Compound  System  Theory  Remark  Quadrupole coupling C_Q of ¹⁷O [MHz]
amorphous InGaZnO4  O atom (bonded to 1 In, 1 Ga and 1 Zn; 3.25 Å from the defect) at an O vacancy (charge 0; the missing O was bonded to 1 In and 2 Zn; nearest metals Zn at 1.9 Å, In at 1.9 Å, Zn at 2.3 Å, Ga at 2.8 Å and Ga at 3.0 Å)  LAK on r²SCAN geometries  such values missed their lab check; a learned potential made the glass  4.90